Crystal & Space group & System & Functional & Result \\
\hline
ordered In$_{0.4}$Ga$_{0.6}$P$_{0.8}$As$_{0.2}$(100) & Imm2 & 8.0 Å film & MS0 & electron affinity χ 3.95 eV \\
RbAlSe$_2$ (rubidium aluminum selenide) & C2/c & - & DFT-PBEsol & B$_0$ 15 GPa \\